Crystal & Case & Method & Remark & Intensity-weighted average harmonic wavenumber [cm^-1] \\
\hline
otherwise H-covered Si(001)-2×1 & band of the antisymmetric deformation of SiH3 bonded to Ge (mixed with the antisymmetric deformation of SiH3 bonded to Si; 2 modes per cell) at the reacting site after the step Si2H6(g) → SiH3* + SiH3* (at the two atoms of one dimer (bare Si and bare Ge)), 2.4 nm² cell & DFT (PBEsol) & the product may have lower forms & 888 \\
hydroxylated α-cristobalite SiO2(101) (single silanols, 4.9 OH/nm²) & band of the Hf-O stretch of OH bonded to Hf (the 3rd highest in wavenumber of 3 such; 2 modes per cell) at the reacting site before the step Hf-O-H* + HfCl4 → Hf-O-HfCl3* + HCl (earlier: HfCl4 binds at O-H and loses Cl as HCl, then H2O replaces the grafted group's Cl with OH, releasing HCl (three times)), 1.6 nm² surface cell & DFT (PBEsol) & such values missed their lab check in r2SCAN+rVV10 & 532 \\